We ran PBEsol on tetragonal tungsten disilicide(001) surface (I4/mmm, no. 139) (7.9 Å slab) and found that its E_vac − EF is 4.59 eV. In the lab, WSi2 (I4/mmm) shows a work function of 4.7 eV (300 K). We ran LDA on TiGeSi(110) surface (F222, no. 22) (8.4 Å slab) and found that its E_vac − EF is 4.11 eV.